Calculated properties

DFT (r2SCAN) predicts that neutral antisite Fe on the Pd sublattice in FePdPtV in No. 119 (32-site supercell) (remark: doubtful) has a mean outward shift of the defect site's first shell of neighbours of -0.023 Å and a largest shift of a host atom of 0.074 Å.
DFT (r2SCAN) gives neutral antisite Ni on the Cr sublattice in Cr2Ir9Ni in No. 123 (48-site supercell) (remark: doubtful) a mean outward shift of the defect site's first shell of neighbours of 0.002 Å and a largest shift of a host atom of 0.021 Å.
DFT (r2SCAN) predicts that a neutral Co monovacancy (next to 10 Co and 2 Ni) in Co8Ni in No. 139 (27-site supercell) has a mean outward shift of the defect site's first shell of neighbours of -0.014 Å and a largest shift of a host atom of 0.024 Å.
DFT (r2SCAN) predicts that a neutral Ca monovacancy (site 2 of 2) in Ca2PdSrY in No. 123 (30-site supercell) has a mean outward shift of the defect site's first shell of neighbours of -0.398 Å and a largest shift of a host atom of 1.040 Å.